Simulation summary

1. monoclinic Al$_2$AsK$_4$Na$_2$P$_3$ in Cm, monoclinic: PET-OMat-S (machine-learned potential) energy of formation -0.6 eV per atom
2. FeNi in P-6m2, (11-20) surface, 5.0 Å film: EAM (force field) surface energy 1.9 J/m²
3. monoclinic AsGa$_2$I in Cm, monoclinic, 2D sheet, 1L: r2SCAN+D3(BJ) calculated band gap 0.3 eV
4. rhombohedral B$_6$P in R-3m, rhombohedral, silicon dopant on a boron site (next to 5 B and 1 P), site fraction 1/24: vdW-DF (remark: doubtful: it includes the strain energy of another functional's geometry) substitution energy 3.9 eV
5. antiferrodistortive EuO$_3$Ti: DFT (r2SCAN) largest spin moment on one atom 6.412 μB
6. tetragonal magnesium cadmium zinc oxide (Mg$_6$CdZnO$_8$) in P4/mmm, tetragonal, arsenic dopant on an oxygen site (next to 6 Mg), site fraction 1/16: PBE+D3(BJ) net spin moment of the cell 0.971 μB, largest spin moment on one atom 0.457 μB
7. PdPtBrCl3, sheet: DFT (PBEsol) energy of formation -0.4 eV per atom
8. orthorhombic GeN$_2$Zn, (100)-oriented surface, 8.1 Å thick film: DFT (LDA) calculated smallest direct gap 1.163 eV [experiment: GeN2Zn (Pna21): band gap 3.4 eV (vapor-liquid-solid grown, photoluminescence)]
9. tetragonal potassium gold fluoride (KAuF$_4$) in I4/mcm, tetragonal, neutral fluorine interstitial, supercell size: 24 atoms: DFT (PBE) net spin moment of the cell 1 μB, largest spin moment on one atom 0.406 μB
10. chalcopyrite CuGaSe$_2$, neutral gallium vacancy, 32-atom supercell, elemental reference states: DFT (PBE) (remark: doubtful: it includes the strain energy of another functional's geometry) defect formation energy 1.8 eV
11. orthorhombic RuCo$_2$PtAl$_4$ intermetallic in Cmmm, orthorhombic, neutral antisite aluminum on the platinum sublattice, -1.5% equibiaxial strain parallel to (001) ({100} of the underlying tetragonal lattice), 32-atom simulation cell, pure elements as reservoirs: MACE-MPA-0 (machine-learned potential) defect formation energy 1.7 eV
12. orthorhombic lead selenide (PbSe) in Cmcm, orthorhombic, 2D sheet, 4-layer: rev-vdW-DF2 calculated band gap 0.9 eV [experiment: bulk PbSe (phase not stated): band gap 0.26 eV (298 K, direct, at L, optical absorption)]